Simulation summary

amorphous InGaZnO4 with a low mass density of 5.53 g cm⁻³, Ga atom (bonded to 4 O; 3.58 Å from the defect) at an O vacancy (charge +2; the missing O was bonded to 1 In, 1 Ga and 1 Zn; nearest metals Ga at 2.0 Å, Zn at 2.1 Å, In at 2.3 Å, Ga at 2.6 Å and Ga at 3.3 Å) by r²SCAN (remark: not checked against measurements; a learned potential made the glass; includes a lasting rearrangement of the glass; without the cell's charged background, about 0.2 eV higher per unit of positive charge; with the core hole its sign may differ) → initial-state Ga 1s core-level shift (CLS) from the mean Ga binding energy in the defect-free film 0.56 eV, Ga 1s binding energy shift without final-state effects, relative to the same atom in the absence of the defect 0.12 eV